DFT results

Calculations on the gas-phase reaction MoOCl4 + Si(CH3)(OSiH3)3 → Mo(OSi(OSiH3)3)(CH3)Cl4 (second reactant: a molecular model of a methyl; surface modeled: a low-k organosilicate) with transition-state theory with Eckart tunneling on PBE0-D3(BJ)//ωB97X-D3(BJ) (ωB97X-V for some structures) (remark: not checked against measurements; a lower saddle may exist) yield a log10 of the rate constant in cm³ molecule⁻¹ s⁻¹ (100 °C, high-pressure limit) of -45.2, a log10 of the rate constant in cm³ molecule⁻¹ s⁻¹ (200 °C, high-pressure limit) of -39.1, a log10 of the rate constant in cm³ molecule⁻¹ s⁻¹ (300 °C, high-pressure limit) of -35.1 and a log10 of the rate constant in cm³ molecule⁻¹ s⁻¹ (400 °C, high-pressure limit) of -32.2.
Calculations on the protolysis of Al(CH$_3$CH(CH$_3$)O)(CH$_3$)$_2$ by N$_2$H$_4$ in the gas phase, giving Al(CH$_3$CH(CH$_3$)O)(NH$_2$NH)(CH$_3$) and CH$_4$ with transition-state theory with Eckart tunneling on r2SCAN-D4//ωB97X-D3(BJ) (remark: the same calculation in ωB97M-V missed its lab check on rates) yield a log10 of the rate constant in cm³ molecule⁻¹ s⁻¹ (100 °C, high-pressure limit) of -16.0, a log10 of the rate constant in cm³ molecule⁻¹ s⁻¹ (200 °C, high-pressure limit) of -15.8, a log10 of the rate constant in cm³ molecule⁻¹ s⁻¹ (300 °C, high-pressure limit) of -15.7 and a log10 of the rate constant in cm³ molecule⁻¹ s⁻¹ (400 °C, high-pressure limit) of -15.5.
Calculations on the gas-phase protolysis MoI4 + CH3OH → Mo(CH3O)I3 + HI with transition-state theory with Eckart tunneling on PW6B95-D3(BJ)//ωB97X-D3(BJ) (remark: the same calculation in ωB97M-V missed its lab check on rates) yield a log10 of the rate constant in cm³ molecule⁻¹ s⁻¹ (100 °C, high-pressure limit) of -18.8, a log10 of the rate constant in cm³ molecule⁻¹ s⁻¹ (200 °C, high-pressure limit) of -17.8, a log10 of the rate constant in cm³ molecule⁻¹ s⁻¹ (300 °C, high-pressure limit) of -17.0 and a log10 of the rate constant in cm³ molecule⁻¹ s⁻¹ (400 °C, high-pressure limit) of -16.5.
With transition-state theory with Eckart tunneling on r2SCAN-D4//ωB97X-D3(BJ), we obtain for the gas-phase reaction W((CH$_3$)$_3$CN)2(N(CH$_3$)$_2$)2 + N$_2$H$_4$ ⟶ W((CH$_3$)$_3$CNH)((CH$_3$)$_3$CN)(N(CH$_3$)$_2$)2(NH$_2$NH), an addition (remark: not checked against measurements; may be far slower at low pressure) a log10 of the rate constant in cm³ molecule⁻¹ s⁻¹ (100 °C, high-pressure limit) of -25.1, a log10 of the rate constant in cm³ molecule⁻¹ s⁻¹ (200 °C, high-pressure limit) of -23.3, a log10 of the rate constant in cm³ molecule⁻¹ s⁻¹ (300 °C, high-pressure limit) of -21.9 and a log10 of the rate constant in cm³ molecule⁻¹ s⁻¹ (400 °C, high-pressure limit) of -21.0.
Calculations on the gas-phase abstraction Ru(cymene)(tmm) + F → Ru(cyclo[C(C(CH3)2)CHCHC(CH3)CHCH])(tmm) + HF (cymene: p-cymene, tmm: trimethylenemethane) with transition-state theory with Eckart tunneling on ωB97M-V//ωB97X-D3(BJ) (remark: not checked against measurements; in ωB97M-V at 300 °C it's limited by collisions, so only an upper bound; overstated, as the saddle lies below the reactants) yield a log10 of the rate constant in cm³ molecule⁻¹ s⁻¹ (100 °C, high-pressure limit) of -9.3, a log10 of the rate constant in cm³ molecule⁻¹ s⁻¹ (200 °C, high-pressure limit) of -9.2, a log10 of the rate constant in cm³ molecule⁻¹ s⁻¹ (300 °C, high-pressure limit) of -9.2 and a log10 of the rate constant in cm³ molecule⁻¹ s⁻¹ (400 °C, high-pressure limit) of -9.2.
Calculations on the gas-phase ligand exchange VCl4 + Al(C2H5)3 → V(C2H5)Cl3 + Al(C2H5)2Cl with transition-state theory with Eckart tunneling on ωB97M-V//ωB97X-D3(BJ) (remark: not checked against measurements; part of the path wasn't followed, so the barrier may be higher; overstated, as the saddle lies below the reactants) yield a log10 of the rate constant in cm³ molecule⁻¹ s⁻¹ (100 °C, high-pressure limit) of -12.9, a log10 of the rate constant in cm³ molecule⁻¹ s⁻¹ (200 °C, high-pressure limit) of -13.4, a log10 of the rate constant in cm³ molecule⁻¹ s⁻¹ (300 °C, high-pressure limit) of -13.7 and a log10 of the rate constant in cm³ molecule⁻¹ s⁻¹ (400 °C, high-pressure limit) of -13.9.
Calculations on the gas-phase reaction of Al(CH$_3$CH(CH$_3$)O)(CH$_3$)$_2$ with CH$_3$OH to form Al(CH$_3$O)(CH$_3$)$_2$ and CH$_3$CH(CH$_3$)OH with transition-state theory with Eckart tunneling on r2SCAN-D4//ωB97X-D3(BJ) (remark: the same calculation in ωB97M-V missed its lab check on rates; overstated, as the saddle lies below the reactants) yield a log10 of the rate constant in cm³ molecule⁻¹ s⁻¹ (100 °C, high-pressure limit) of -9.6, a log10 of the rate constant in cm³ molecule⁻¹ s⁻¹ (200 °C, high-pressure limit) of -9.5, a log10 of the rate constant in cm³ molecule⁻¹ s⁻¹ (300 °C, high-pressure limit) of -9.5 and a log10 of the rate constant in cm³ molecule⁻¹ s⁻¹ (400 °C, high-pressure limit) of -9.9.
Calculations on the exchange reaction NbBr$_5$(g) + SiH(CH$_3$)$_3$(g) → NbHBr$_4$(g) + SiBr(CH$_3$)$_3$(g) with transition-state theory with Eckart tunneling on PW6B95-D3(BJ)//ωB97X-D3(BJ) (remark: not checked against measurements) yield a log10 of the rate constant in cm³ molecule⁻¹ s⁻¹ (100 °C, high-pressure limit) of -20.1, a log10 of the rate constant in cm³ molecule⁻¹ s⁻¹ (200 °C, high-pressure limit) of -19.1, a log10 of the rate constant in cm³ molecule⁻¹ s⁻¹ (300 °C, high-pressure limit) of -18.4 and a log10 of the rate constant in cm³ molecule⁻¹ s⁻¹ (400 °C, high-pressure limit) of -17.9.
With transition-state theory with Eckart tunneling on ωB97M-V//ωB97X-D3(BJ), we obtain for the abstraction reaction (EtCp)Ir(CO)2 + CH$_3$ -> Ir(cyclo[C(CHCH$_3$)CHCHCHCH])(CO)$_2$ + CH$_4$ (gas phase) (remark: not checked against measurements) a log10 of the rate constant in cm³ molecule⁻¹ s⁻¹ (100 °C, high-pressure limit) of -18.1, a log10 of the rate constant in cm³ molecule⁻¹ s⁻¹ (200 °C, high-pressure limit) of -17.2, a log10 of the rate constant in cm³ molecule⁻¹ s⁻¹ (300 °C, high-pressure limit) of -16.5 and a log10 of the rate constant in cm³ molecule⁻¹ s⁻¹ (400 °C, high-pressure limit) of -16.0.
Calculations on the gas-phase protolysis WO(NH2)2Cl2 + NH3 → WO(NH2)3Cl + HCl with transition-state theory with Eckart tunneling on r2SCAN-D4//ωB97X-D3(BJ) (remark: the same calculation in ωB97M-V missed its lab check on rates) yield a log10 of the rate constant in cm³ molecule⁻¹ s⁻¹ (100 °C, high-pressure limit) of -17.3, a log10 of the rate constant in cm³ molecule⁻¹ s⁻¹ (200 °C, high-pressure limit) of -16.5, a log10 of the rate constant in cm³ molecule⁻¹ s⁻¹ (300 °C, high-pressure limit) of -15.9 and a log10 of the rate constant in cm³ molecule⁻¹ s⁻¹ (400 °C, high-pressure limit) of -15.5.
Calculations on the gas-phase formation of Zr(SiHCl$_2$)F$_3$ and HF from ZrF$_4$ and SiH$_2$Cl$_2$ by silylation with transition-state theory with Eckart tunneling on r2SCAN-D4//ωB97X-D3(BJ) (remark: not checked against measurements) yield a log10 of the rate constant in cm³ molecule⁻¹ s⁻¹ (100 °C, high-pressure limit) of -40.7, a log10 of the rate constant in cm³ molecule⁻¹ s⁻¹ (200 °C, high-pressure limit) of -34.9, a log10 of the rate constant in cm³ molecule⁻¹ s⁻¹ (300 °C, high-pressure limit) of -31.2 and a log10 of the rate constant in cm³ molecule⁻¹ s⁻¹ (400 °C, high-pressure limit) of -28.6.
With transition-state theory with Eckart tunneling on PW6B95-D3(BJ)//ωB97X-D3(BJ), we obtain for IrH(CO)$_3$ + HI → IrH$_2$I(CO)$_3$ (gas phase, oxidative addition) (remark: the same calculation in ωB97M-V missed its lab check on rates; overstated, as the saddle lies below the reactants; may be far slower at low pressure) a log10 of the rate constant in cm³ molecule⁻¹ s⁻¹ (100 °C, high-pressure limit) of -10.6, a log10 of the rate constant in cm³ molecule⁻¹ s⁻¹ (200 °C, high-pressure limit) of -11.1, a log10 of the rate constant in cm³ molecule⁻¹ s⁻¹ (300 °C, high-pressure limit) of -11.5 and a log10 of the rate constant in cm³ molecule⁻¹ s⁻¹ (400 °C, high-pressure limit) of -11.7.
Calculations on the gas-phase reaction of Ir(hfac)(CO)$_2$ with H$_2$O to give IrH(hfac)(OH)(CO)$_2$ (hfac: hexafluoroacetylacetonate) with transition-state theory with Eckart tunneling on r2SCAN-D4//ωB97X-D3(BJ) (remark: the same calculation in ωB97M-V missed its lab check on rates; may be far slower at low pressure) yield a log10 of the rate constant in cm³ molecule⁻¹ s⁻¹ (100 °C, high-pressure limit) of -32.0, a log10 of the rate constant in cm³ molecule⁻¹ s⁻¹ (200 °C, high-pressure limit) of -28.2, a log10 of the rate constant in cm³ molecule⁻¹ s⁻¹ (300 °C, high-pressure limit) of -25.6 and a log10 of the rate constant in cm³ molecule⁻¹ s⁻¹ (400 °C, high-pressure limit) of -23.7.
With transition-state theory with Eckart tunneling on ωB97M-V//ωB97X-D3(BJ), we obtain for the gas-phase ligand exchange Ta((CH3)3CN)(N(CH3)2)3 + SiH(CH3)3 → TaH((CH3)3CN)(N(CH3)2)2 + Si(CH3)3(N(CH3)2) (remark: not checked against measurements) a log10 of the rate constant in cm³ molecule⁻¹ s⁻¹ (100 °C, high-pressure limit) of -23.7, a log10 of the rate constant in cm³ molecule⁻¹ s⁻¹ (200 °C, high-pressure limit) of -22.2, a log10 of the rate constant in cm³ molecule⁻¹ s⁻¹ (300 °C, high-pressure limit) of -21.3 and a log10 of the rate constant in cm³ molecule⁻¹ s⁻¹ (400 °C, high-pressure limit) of -20.6.
Calculations on the gas-phase reaction Ru(C2H5)Cp(CO)2 + SiH3OH → Ru(OSiH3)Cp(CO)2 + C2H6 (second reactant: a molecular model of a lone silanol, in its smallest model; surface modeled: silica) with transition-state theory with Eckart tunneling on PBE0-D3(BJ)//ωB97X-D3(BJ) (remark: not checked against measurements) yield a log10 of the rate constant in cm³ molecule⁻¹ s⁻¹ (100 °C, high-pressure limit) of -36.5, a log10 of the rate constant in cm³ molecule⁻¹ s⁻¹ (200 °C, high-pressure limit) of -32.0, a log10 of the rate constant in cm³ molecule⁻¹ s⁻¹ (300 °C, high-pressure limit) of -29.0 and a log10 of the rate constant in cm³ molecule⁻¹ s⁻¹ (400 °C, high-pressure limit) of -26.9.
With transition-state theory with Eckart tunneling on r2SCAN-D4//ωB97X-D3(BJ), we obtain for the gas-phase protolysis Sc(Me-amd)3 + CH3OH → Sc(Me-amd)2(CH3O) + HMe-amd (HMe-amd: N,N'-dimethylacetamidine, Me-amd: N,N'-dimethylacetamidinate) (remark: the same calculation in ωB97M-V missed its lab check on rates; overstated, as the saddle lies below the reactants) a log10 of the rate constant in cm³ molecule⁻¹ s⁻¹ (100 °C, high-pressure limit) of -9.4, a log10 of the rate constant in cm³ molecule⁻¹ s⁻¹ (200 °C, high-pressure limit) of -10.0, a log10 of the rate constant in cm³ molecule⁻¹ s⁻¹ (300 °C, high-pressure limit) of -10.9 and a log10 of the rate constant in cm³ molecule⁻¹ s⁻¹ (400 °C, high-pressure limit) of -11.6.